When the reaction SiMe3(NMe2) → SiMe3* + NMe2* (dissociative adsorption) on Ru(0001)-(2×2)-O surface (0.25 ML, hcp sites) (surface supercell of 1.01 nm²) is calculated with RPBE//r2SCAN+rVV10 (remark: r2SCAN+rVV10 missed its lab check on barriers; a higher saddle may lie on the way), the activation energy with respect to the adsorbed reactant is 1.67 eV, the transition-state energy relative to the separated reactants is 1.86 eV, the reverse barrier is 1.24 eV and the overall reaction barrier, maximum energy rise from any state to a subsequent state is 1.86 eV.
When the reaction SiHCl3 → SiHCl2* + Cl* on amorphous Al<sub>2</sub>O<sub>3</sub> surface with an OH density of 7.2 nm⁻² (1.11 nm² surface unit cell, gas-phase pressure of 10 Pa) is calculated with transition-state theory on rev-vdW-DF2//r2SCAN+rVV10 (remark: this method missed its lab check on sticking probabilities; includes a surface proton's move; one patch of a glass that a learned potential made; other bonds change too; the slab has a lower form; with estimated vibrations), the log10[k(250 °C)/s⁻¹] for the adsorbed precursor state reacting is 10.5.